Simulation summary

formula & case & theory & remark & Ga 1s binding energy shift without final-state effects, relative to the Ga average in the defect-free film [eV] & initial-state Ga 1s core-level binding energy shift relative to the same atom in the defect-free structure [eV] \\
\hline
amorphous In-Ga-Zn-O (In:Ga:Zn = 3:2:1) & Ga atom (bonded to 4 O; 3.11 Å from the defect) at an O vacancy (charge +2; the missing O was bonded to 1 In, 1 Ga and 1 Zn; nearest metals Ga at 2.1 Å, Zn at 2.1 Å, In at 2.2 Å, Ga at 3.1 Å and Ga at 3.3 Å) & r2SCAN & not checked against measurements; a learned potential made the glass; without the cell's charged background, about 0.2 eV higher per unit of positive charge; with the core hole its sign may differ & 0.38 & 0.10 \\
amorphous In-Ga-Zn-O (In:Ga:Zn = 1:4:1) & Ga atom (bonded to 4 O; 3.53 Å from the defect) at an O vacancy holding one H (charge -1; as H on metal; the missing O was bonded to 1 In and 2 Ga; nearest metals Ga at 1.8 Å, Ga at 2.0 Å, In at 2.5 Å, Zn at 3.3 Å and Ga at 3.4 Å) & r2SCAN & not checked against measurements; a learned potential made the glass; it may ionize in a larger cell; metals trap two of the electrons, and in HSE06 such forms are almost never as stable as charge +1; without the cell's charged background, about 0.2 eV higher per unit of positive charge; with the core hole its sign may differ & -0.13 & -0.08 \\
amorphous gallium-zinc oxide (1:5 Ga:Zn) & Ga atom (bonded to 4 O; 3.85 Å from the defect) at interstitial H (charge +1; as a hydroxyl; nearest metals Zn at 2.5 Å, Zn at 2.6 Å, Zn at 2.6 Å, Zn at 2.7 Å and Zn at 2.7 Å) & r2SCAN & not checked against measurements; a learned potential made the glass; includes a lasting rearrangement of the glass; without the cell's charged background, about 0.2 eV higher per unit of positive charge; with the core hole its sign may differ & 0.17 & 0.01 \\
amorphous Ga$_2$O$_3$ & Ga atom (bonded to 4 O; 3.59 Å from the defect) at an O vacancy holding one H (charge +1; as H on metal; the missing O was bonded to 3 Ga; nearest metals Ga at 1.8 Å, Ga at 2.2 Å, Ga at 2.3 Å, Ga at 3.1 Å and Ga at 3.6 Å) & r2SCAN & not checked against measurements; a learned potential made the glass; without the cell's charged background, about 0.2 eV higher per unit of positive charge; with the core hole its sign may differ & 0.18 & 0.02 \\
amorphous In-Ga-Zn-O (In:Ga:Zn = 2:1:2) & Ga atom (neighbours O at 1.83, 1.94 and 1.95 Å; H at 1.55 Å; nearest metal Ga at 3.09 Å; 1.55 Å from the defect) at interstitial H (charge -1; as H on metal; nearest metals Ga at 1.6 Å, Ga at 1.9 Å, Zn at 3.1 Å, In at 3.1 Å and Ga at 3.4 Å) & r2SCAN & not checked against measurements; a learned potential made the glass; usually not the lowest form at this charge; includes a lasting rearrangement of the glass; without the cell's charged background, about 0.2 eV higher per unit of positive charge; with the core hole its sign may differ & 0.26 & 0.16 \\
amorphous gallium-zinc oxide (2:1 Ga:Zn) & Ga atom (bonded to 4 O; 3.09 Å from the defect) at an O vacancy (charge +2; the missing O was bonded to 3 Ga; nearest metals Ga at 2.3 Å, Ga at 2.4 Å, Ga at 2.7 Å, Zn at 2.9 Å and Ga at 3.1 Å) & r2SCAN & not checked against measurements; a learned potential made the glass; includes a lasting rearrangement of the glass; without the cell's charged background, about 0.2 eV higher per unit of positive charge; with the core hole its sign may differ & -0.23 & 0.19 \\
amorphous gallium-zinc oxide (5:1 Ga:Zn) & Ga atom (bonded to 4 O; 3.30 Å from the defect) at an O vacancy holding one H (charge +1; as H on metal; the missing O was bonded to 2 Ga and 1 Zn; nearest metals Ga at 1.7 Å, Zn at 2.0 Å, Ga at 2.5 Å, Ga at 2.8 Å and Ga at 3.2 Å) & r2SCAN & not checked against measurements; a learned potential made the glass; without the cell's charged background, about 0.2 eV higher per unit of positive charge; with the core hole its sign may differ & -0.17 & -0.15 \\
amorphous indium-gallium oxide (1:5 In:Ga) & Ga atom (bonded to 4 O; to 5 O without the defect; 2.14 Å from the defect) at an O vacancy with two H 3.9 and 4.1 Å away (charge 0; as two H on metals; the missing O was bonded to 3 Ga; the metals nearest to the vacant site are Ga at 2.1 Å, Ga at 2.1 Å, Ga at 2.8 Å, Ga at 2.9 Å and Ga at 2.9 Å) & r2SCAN & not checked against measurements; a learned potential made the glass; includes a lasting rearrangement of the glass; with the core hole its sign may differ & 0.46 & 0.04 \\
amorphous indium-gallium oxide (1:1 In:Ga) & Ga atom (bonded to 4 O; 3.45 Å from the defect) at interstitial H (charge +1; as a hydroxyl; nearest metals In at 2.7 Å, In at 2.7 Å, In at 2.8 Å, Ga at 3.0 Å and Ga at 3.4 Å) & r2SCAN & not checked against measurements; a learned potential made the glass; without the cell's charged background, about 0.2 eV higher per unit of positive charge; with the core hole its sign may differ & 0.01 & 0.01 \\
amorphous indium-gallium oxide (3:1 In:Ga) & Ga atom (bonded to 4 O; 3.56 Å from the defect) at interstitial H (charge -1; as a hydroxyl; nearest metals In at 2.6 Å, In at 2.6 Å, In at 2.7 Å, In at 2.7 Å and In at 3.1 Å) & r2SCAN & not checked against measurements; a learned potential made the glass; metals trap two of the electrons, and in HSE06 such forms are almost never as stable as charge +1; includes a lasting rearrangement of the glass; without the cell's charged background, about 0.2 eV higher per unit of positive charge; with the core hole its sign may differ & 0.36 & 0.19 \\
amorphous indium-gallium oxide (1:2 In:Ga) & Ga atom (bonded to 4 O; 2.60 Å from the defect) at an O vacancy (charge +2; the missing O was bonded to 1 In and 2 Ga; nearest metals Ga at 1.8 Å, In at 2.1 Å, Ga at 2.6 Å, Ga at 3.2 Å and In at 3.3 Å) & r2SCAN & not checked against measurements; a learned potential made the glass; includes a lasting rearrangement of the glass; without the cell's charged background, about 0.2 eV higher per unit of positive charge; with the core hole its sign may differ & 0.87 & 0.57 \\
amorphous InGaZnO4 (cooled at 270 K/ps) & Ga atom (bonded to 4 O; 3.48 Å from the defect) at an O vacancy with one H 4.0 Å away (charge -1; as H on metal; the missing O was bonded to 2 In and 1 Ga; the metals nearest to the vacant site are Zn at 1.7 Å, In at 2.0 Å, In at 2.5 Å, Zn at 3.0 Å and Ga at 3.5 Å) & r2SCAN & not checked against measurements; a learned potential made the glass; it may ionize in a larger cell; metals trap two of the electrons, and in HSE06 such forms are almost never as stable as charge +1; without the cell's charged background, about 0.2 eV higher per unit of positive charge; with the core hole its sign may differ & -0.04 & -0.04 \\
amorphous In-Ga-Zn-O (In:Ga:Zn = 2:1:3) & Ga atom (with a share of the trapped electrons; neighbours O at 1.84, 1.87 and 1.90 Å; nearest metal Zn at 2.45 Å; 2.87 Å from the defect) at an O vacancy holding one H (charge -1; as H on metal; the missing O was bonded to 2 In and 2 Zn; nearest metals In at 2.2 Å, In at 2.3 Å, Zn at 2.4 Å, Ga at 2.9 Å and Zn at 3.0 Å) & r2SCAN & not checked against measurements; a learned potential made the glass; it may ionize in a larger cell; metals trap two of the electrons, and in HSE06 such forms are almost never as stable as charge +1; without the cell's charged background, about 0.2 eV higher per unit of positive charge; with the core hole its sign may differ & -0.27 & -0.17 \\
amorphous In-Ga-Zn oxide (In:Ga:Zn = 2:3:1) & Ga atom (bonded to 5 O; 3.56 Å from the defect) at an O vacancy holding two H (charge +2; as one H on metal and a hydroxyl; the missing O was bonded to 1 In, 2 Ga and 1 Zn; nearest metals Ga at 1.8 Å, Ga at 2.3 Å, In at 2.4 Å, Zn at 2.8 Å and Ga at 3.4 Å) & r2SCAN & not checked against measurements; a learned potential made the glass; without the cell's charged background, about 0.2 eV higher per unit of positive charge; with the core hole its sign may differ & -0.08 & 0.08 \\
amorphous gallium-zinc oxide (1:1 Ga:Zn) & Ga atom (bonded to 4 O; 3.66 Å from the defect) at an O vacancy (charge +2; the missing O was bonded to 2 Ga and 1 Zn; nearest metals Zn at 2.1 Å, Ga at 2.1 Å, Ga at 2.5 Å, Ga at 3.1 Å and Ga at 3.7 Å) & r2SCAN & not checked against measurements; a learned potential made the glass; includes a lasting rearrangement of the glass; without the cell's charged background, about 0.2 eV higher per unit of positive charge; with the core hole its sign may differ & -0.03 & 0.02 \\
amorphous In-Ga-Zn-O (In:Ga:Zn = 10:1:1) & Ga atom (bonded to 4 O; 2.87 Å from the defect) at an O vacancy with one H 2.3 Å away (charge -1; as H on metal; the missing O was bonded to 3 In; the metals nearest to the vacant site are In at 1.5 Å, In at 1.9 Å, In at 2.3 Å, In at 3.1 Å and In at 3.5 Å) & r2SCAN & not checked against measurements; a learned potential made the glass; it may ionize in a larger cell; metals trap two of the electrons, and in HSE06 such forms are almost never as stable as charge +1; without the cell's charged background, about 0.2 eV higher per unit of positive charge; with the core hole its sign may differ & 0.18 & -0.12 \\